VASP (PBE) run on CoSi2 on Si, type B, 1/3 Al in plane 0, doped to 3 × 10²⁰ cm⁻³ finished: depth at which the Fermi level lies in the slab's own bands = 0.00 eV, log10 of the p-type contact resistance-area product = -8.87 Ω cm²